Simulation summary

1. hexagonal BaPt (space group P6₃/mmc): r2SCAN+rVV10 density 9.24 g/cm³, energy above competing phases -31 meV/atom, cohesive energy 5.03 eV/atom, states at Fermi level 0.24 per eV per atom
2. tetragonal CsPb₂Br₅: DFT (PBE) density 5.28 g/cm³, energy above competing phases 6 meV/atom, cohesive energy 2.86 eV/atom
3. NaCl-type CsBr: r2SCAN+rVV10 density 3.75 g/cm³, energy above competing phases 42 meV/atom, cohesive energy 3.15 eV/atom; vs measured: CsBr (Pm-3m): density = 4.44 g/cm³ (Tl-activated scintillator), cohesive energy = 139.7 kcal/mol
4. Na2BiSb (space group P4/mmm): r2SCAN+rVV10 density 5.89 g/cm³, energy above competing phases 17 meV/atom, cohesive energy 2.30 eV/atom, states at Fermi level 0.30 per eV per atom
5. cubic Sr₂NF (space group Fd3̄m): r2SCAN meta-GGA density 4.59 g/cm³, energy above competing phases -54 meV/atom, cohesive energy 4.38 eV/atom
6. orthorhombic K₂PbO₃ (space group Cmc2₁): r2SCAN meta-GGA density 4.98 g/cm³, energy above competing phases 28 meV/atom, cohesive energy 3.55 eV/atom
7. cubic RbBH₄ (space group F4̄3m): DFT (PBE) density 1.91 g/cm³, energy above competing phases -203 meV/atom, cohesive energy 3.08 eV/atom; vs measured: RbBH4 (cubic, Fm-3m): density = 1.92 g/cm³
8. orthorhombic CuZn (space group Cmmm): r2SCAN meta-GGA density 8.60 g/cm³, energy above competing phases 12 meV/atom, cohesive energy 2.78 eV/atom, states at Fermi level 0.25 per eV per atom; vs measured: CuZn (zhanghengite, Pm-3m): density = 8.32 g/cm³ (calculated from X-ray cell)
9. hexagonal LaNiH₇ (space group P6₃/mmc): r2SCAN meta-GGA density 4.80 g/cm³, energy above competing phases 95 meV/atom, cohesive energy 3.06 eV/atom
10. cubic Al (space group Im3̄m): r2SCAN meta-GGA density 2.76 g/cm³, energy above competing phases 114 meV/atom, cohesive energy 3.48 eV/atom, states at Fermi level 0.39 per eV per atom; vs measured: Al (Fm-3m): density = 2.698 g/cm³ (at STP), cohesive energy = 330 kJ/mol
11. tetragonal Ta₈HgSe (space group P4mm): r2SCAN+rVV10 density 15.35 g/cm³, energy above competing phases 95 meV/atom, cohesive energy 7.09 eV/atom, states at Fermi level 0.87 per eV per atom
12. orthorhombic Sc₄OsC₄ (space group Pmmm): r2SCAN meta-GGA density 5.90 g/cm³, energy above competing phases 138 meV/atom, cohesive energy 6.52 eV/atom, states at Fermi level 0.50 per eV per atom
13. rhombohedral YCuO₃ (space group R3m): r2SCAN meta-GGA density 5.43 g/cm³, energy above competing phases 127 meV/atom, cohesive energy 5.49 eV/atom, states at Fermi level 0.17 per eV per atom
14. trigonal TlC₈F (space group P3): r2SCAN+rVV10 density 4.67 g/cm³, energy above competing phases 35 meV/atom, cohesive energy 6.83 eV/atom
15. monoclinic TlCd(NO₂)₃ (space group Cm): r2SCAN meta-GGA density 4.56 g/cm³, energy above competing phases 136 meV/atom, cohesive energy 3.60 eV/atom
16. cubic CsMgCd (space group P4̄3m): r2SCAN meta-GGA density 3.11 g/cm³, cohesive energy 0.93 eV/atom, states at Fermi level 0.609 per eV per atom